Computed values

With r²SCAN, we obtain for cubic Be3HgS4 (P-43m) a formation energy of -0.86 eV/atom.
With r²SCAN, we obtain for orthorhombic Ga2CrTeO8 (Cmmm) (+1.2% biaxial strain in the (001) plane) (remark: doubtful: two programs disagree under PBEsol) a strain energy of 3.314 meV atom⁻¹.
With PET-OMAD-S (machine-learned potential), we obtain for rhombohedral Hg2Mg5S4Se3 (R3m) a K0 of 51 GPa.
Calculations on CClF3 (Cmc21) (at 4.5 GPa) with HSE06+D3 yield a calculated minimum vertical band gap of 8.803 eV.
Calculations on cubic PtZn7 (Fm-3m) with SevenNet-0 (machine-learned potential) yield a formation energy of -0.18 eV/atom.
With GGA-PBEsol, we obtain for beta-Mn2V2O7 (C2/m) (-2.4% biaxial strain in the (001) plane, other dimensions held) (remark: doubtful: it relaxed to a cell whose proportions differ from the given one's by over 8%) a softest optical mode frequency at q = 0 (negative if unstable) of 66.05 cm⁻¹.
Calculations on cubic Cu3P (Pm-3m) with MACE-MPA-0 (machine-learned potential) (remark: doubtful: the cell is unstable against strain in DFT) yield an elastic modulus C11 of 172.8 GPa, an elastic modulus C12 of 10.30 GPa and an elastic modulus C44 of -3.47 GPa.
With PET-OMAD-S (machine-learned potential), we obtain for KLiTlBi (R3m) (remark: without LO-TO splitting) a maximum zone-center phonon frequency (no LO-TO splitting) of 322 cm⁻¹.